Computed values

r2SCAN+U predicts that NaAc2WO6 in R-3 has a nearest-neighbour bond length d(W–O) of 1.98 Å, a nearest-neighbour bond length d(Na–O) of 2.28 Å and a nearest-neighbour bond length d(Ac–O) of 2.48 Å.

r2SCAN+U predicts that Ba3Fe2ScO8 in P2/c, No. 13 has an average volume per atom of 15.7 Å3/atom.

DFT (r2SCAN) gives YRuB in P-6m2, No. 187 an optical absorption per unit volume of a small spherical particle in water between 400 and 700 nm of 12 μm²/μm³ and an optical absorption per unit volume of a small spherical particle in water between 700 and 1350 nm of 5.1 μm²/μm³.

r2SCAN+U predicts that Na3FeO3 in P21/c, No. 14 has a number of electrons in occupied 3d states per Fe atom of 5.8, a mean energy of the filled iron 3d states measured from the valence band edge of -4.67 eV, a number of electrons in occupied 2p states per O atom of 5.3 and a mean energy of the filled oxygen 2p states measured from the valence band edge of -1.75 eV.